compound; symmetry; method; result
CaLuAl₃O₇ (calcium lutetium aluminum oxide); #4; r²SCAN; "electric field gradient V_zz at Ca -4.29 ×10²¹ V/m²; η of the EFG at Ca 0.19; absolute value of the nuclear quadrupole coupling constant of calcium 4.23 MHz; highest nuclear quadrupole resonance frequency of calcium 0.902 MHz; electric field gradient V_zz at Lu -24.2 ×10²¹ V/m²; η of the EFG at Lu 0.13"
IrCu₂Al₄ intermetallic; #65; r²SCAN; "electric field gradient V_zz at Cu 2.53 ×10²¹ V/m²; η of the EFG at Cu 0.86; absolute value of the nuclear quadrupole coupling constant of copper 13.5 MHz; highest nuclear quadrupole resonance frequency of copper 7.53 MHz"